Calculated properties

* polar orthorhombic (Pca21) HfO₂ with In on 6.25% of the cation sites and compensating vacancies on 1.56% of the O sites, zero stress, single Hf₃₀In₂O₆₃ SQS, single domain, axis 1 ∥ long axis, axis 3 ∥ P (fluorite reference): r2SCAN+rVV10 (remark: not checked against measurements) elastic stiffness C11 393 GPa, elastic stiffness C22 405 GPa, elastic stiffness C33 406 GPa, elastic stiffness C23 136 GPa, elastic stiffness C13 121 GPa, elastic stiffness C12 156 GPa
* wurtzite-structure GaN with 8.33% of its cation sites occupied by Y, (0001)-oriented film at +1% biaxial strain, single Ga₄₄Y₄N₄₈ special quasirandom structure, monodomain: LDA (remark: not checked against measurements) elastic stiffness C11 311 GPa, elastic stiffness C12 126 GPa, elastic stiffness C13 107 GPa, elastic stiffness C33 318 GPa, elastic stiffness C44 88 GPa
* wurtzite-structure AlN with 8.33% of its cation sites occupied by B, (0001)-oriented film at +2% biaxial strain, single Al₄₄B₄N₄₈ special quasirandom structure, monodomain: LDA (remark: not checked against measurements) elastic stiffness C11 374 GPa, elastic stiffness C12 119 GPa, elastic stiffness C13 116 GPa, elastic stiffness C33 323 GPa, elastic stiffness C44 128 GPa
* polar orthorhombic (Pca21) ZrO2 with Al on 6.25% of the cation sites and W on 3.12% of the cation sites, stress-free, one quasi-random Zr29Al2WO64 cell, single domain, axis 1 the long one and 3 along the polarization as counted from fluorite: PBEsol (remark: not checked against measurements) elastic stiffness C11 281 GPa, elastic stiffness C22 350 GPa, elastic stiffness C33 353 GPa, elastic stiffness C23 115 GPa, elastic stiffness C13 82 GPa, elastic stiffness C12 106 GPa
* wurtzite AlN co-doped with In (4.17% of cation sites) and La (4.17% of cation sites), unstressed single-domain crystal, disorder represented by a single Al₄₄In₂La₂N₄₈ quasirandom cell: r2SCAN+rVV10 (remark: not checked against measurements) elastic stiffness C11 358 GPa, elastic stiffness C12 137 GPa, elastic stiffness C13 109 GPa, elastic stiffness C33 355 GPa, elastic stiffness C44 104 GPa
* Pca2₁ Hf₀.₅Zr₀.₅O₂ with 6.25% Ce on the cation sites, (111) film, +3% biaxial strain, Hf₁₅Zr₁₅Ce₂O₆₄ SQS cell, single domain, axis 1 = long axis, axis 3 ∥ P (fluorite reference): PBEsol (remark: not checked against measurements) elastic stiffness C11 227 GPa, elastic stiffness C22 341 GPa, elastic stiffness C33 343 GPa, elastic stiffness C23 100 GPa, elastic stiffness C13 56 GPa, elastic stiffness C12 73 GPa
* wurtzite-structure Al₀.₆₇Sc₀.₃₃N with 12.5% of its cation sites occupied by Y, unstressed single-domain crystal, disorder represented by a single Al₂₆Sc₁₆Y₆N₄₈ quasirandom cell: LDA (remark: not checked against measurements) elastic stiffness C11 266 GPa, elastic stiffness C12 160 GPa, elastic stiffness C13 137 GPa, elastic stiffness C33 166 GPa, elastic stiffness C44 99 GPa
* wurtzite-structure GaN with 25% of its cation sites occupied by Sc, (0001)-oriented film at -1% biaxial strain, single Ga₃₆Sc₁₂N₄₈ special quasirandom structure, monodomain: r²SCAN (remark: not checked against measurements) elastic stiffness C11 310 GPa, elastic stiffness C12 148 GPa, elastic stiffness C13 121 GPa, elastic stiffness C33 292 GPa, elastic stiffness C44 77 GPa
* wurtzite-structure GaN with 16.7% of its cation sites occupied by Gd, (0001)-oriented film at +1% biaxial strain, single Ga₄₀Gd₈N₄₈ special quasirandom structure, monodomain: LDA (remark: not checked against measurements) elastic stiffness C11 276 GPa, elastic stiffness C12 124 GPa, elastic stiffness C13 112 GPa, elastic stiffness C33 275 GPa, elastic stiffness C44 77 GPa
* polar orthorhombic (Pca21) HfO₂ with La on 6.25% of the cation sites and Nb on 6.25% of the cation sites, (001) film, +2% biaxial strain, Hf₂₈La₂Nb₂O₆₄ SQS cell, single domain, axis 1 = long axis, axis 3 ∥ P (fluorite reference): LDA (remark: not checked against measurements) elastic stiffness C11 280 GPa, elastic stiffness C22 371 GPa, elastic stiffness C33 342 GPa, elastic stiffness C23 118 GPa, elastic stiffness C13 86 GPa, elastic stiffness C12 97 GPa
* polar o-phase ZrO₂ with Ce replacing 12.5% of the cations plane by plane, in adjacent cation planes normal to its b axis, σ = 0, Zr₂₈Ce₄O₆₄ simulation cell, monodomain, direction 1 = longest axis, direction 3 = +P defined from the fluorite structure: PBEsol (remark: not checked against measurements) elastic stiffness C11 338 GPa, elastic stiffness C22 371 GPa, elastic stiffness C33 367 GPa, elastic stiffness C23 135 GPa, elastic stiffness C13 120 GPa, elastic stiffness C12 140 GPa
* wurtzite GaN co-doped with Mg (4.17% of cation sites) and Ge (4.17% of cation sites), unstressed single-domain crystal, disorder represented by a single Ga₄₄Mg₂Ge₂N₄₈ quasirandom cell: LDA (remark: not checked against measurements) elastic stiffness C11 358 GPa, elastic stiffness C12 136 GPa, elastic stiffness C13 100 GPa, elastic stiffness C33 396 GPa, elastic stiffness C44 94 GPa
* polar orthorhombic (Pca21) HfO₂ with Er on 6.25% of the cation sites and compensating vacancies on 1.56% of the O sites, (001) film, 0% biaxial strain, Hf₃₀Er₂O₆₃ SQS cell, single domain, axis 1 = long axis, axis 3 ∥ P (fluorite reference): PBEsol (remark: not checked against measurements) elastic stiffness C11 372 GPa, elastic stiffness C22 381 GPa, elastic stiffness C33 378 GPa, elastic stiffness C23 128 GPa, elastic stiffness C13 118 GPa, elastic stiffness C12 149 GPa
* wurtzite AlN with Li on 8.33% of the cation sites and P on 8.33% of the cation sites, stress-free, one quasi-random Al40Li4P4N48 cell, single domain: HSE06 (remark: not checked against measurements) elastic stiffness C11 354 GPa, elastic stiffness C12 124 GPa, elastic stiffness C13 101 GPa, elastic stiffness C33 290 GPa, elastic stiffness C44 111 GPa
* B4 GaN with 8.33% As occupancy of the anion site, Ga₄₈N₄₄As₄ periodic cell, no epitaxial constraint, relaxed lattice, free of domain walls: PBEsol (remark: not checked against measurements) elastic stiffness C11 307 GPa, elastic stiffness C12 115 GPa, elastic stiffness C13 84 GPa, elastic stiffness C33 346 GPa, elastic stiffness C44 82 GPa
* Al-doped ferroelectric HfO₂ (Pca21, 12.5% cation substitution, 3.12% of O sites vacant for charge compensation) with dopants filling adjacent (001) cation planes one after another, σ = 0, Hf₂₈Al₄O₆₂ simulation cell, monodomain, direction 1 = longest axis, direction 3 = +P defined from the fluorite structure: HSE06 (remark: not checked against measurements) elastic stiffness C11 238 GPa, elastic stiffness C22 376 GPa, elastic stiffness C33 375 GPa, elastic stiffness C23 118 GPa, elastic stiffness C13 51 GPa, elastic stiffness C12 95 GPa